DFT results

Crystal & Symmetry & Functional & Refractive index at long wavelengths & Electronic permittivity & Refractive index at 589 nm & Birefringence at long wavelengths & Birefringence at 589 nm & Abbe number \\
\hline
BaSe$_{2}$O$_{5}$ & No. 14 & r2SCAN shifted to the HSE06 gap & 1.87 & 3.50 & 1.91 & 0.051 & 0.052 & 34 \\
C$_{13}$H$_{7}$Cl$_{2}$FO$_{2}$ & No. 4 & r2SCAN+rVV10 shifted to the HSE06 gap & 1.81 & 3.28 & 1.87 & 0.373 & 0.427 & 19 \\